Calculated properties

Task: estimate the GW (G₀W₀@PBEsol) result for monoclinic SnSSe (C2/m) (-1% uniaxial deformation along [010]).
Answer: calculated minimum direct band gap 1.595 eV

Q: What does DFT-LDA give for a two-dimensional crystal of BiSbI6?
A: The calculated minimum direct band gap is 2.382 eV.

Task: estimate the GW (G₀W₀@PBE) result for trigonal SnSi4C5 (P3m1) (-3.6% equibiaxial strain in (0001), other strain components zero).
Answer: calculated minimum direct band gap 2.832 eV

Task: estimate the HSE06@PBE result for orthorhombic WMoO6 (Cmm2) (-1.5% uniaxial deformation along [001]).
Answer: calculated minimum direct band gap 2.953 eV